Computed values

Task: estimate the GGA-PBEsol result for HgInAt$_4$ in I$\bar{4}$.
Answer: N(E) within ~0.2 eV of E$_F$ 0.397 states/eV per atom

Q: What does HSE give for LaTi2Ir3 in P4/mmm?
A: The modulus of rigidity (Hill average) is 95.59 GPa, the isotropic Young's modulus in the Voigt–Reuss–Hill (VRH) scheme is 244.6 GPa, the C11 is 308.1 GPa, the C12 is 100.7 GPa, the C13 is 121.8 GPa and the C33 is 371.4 GPa.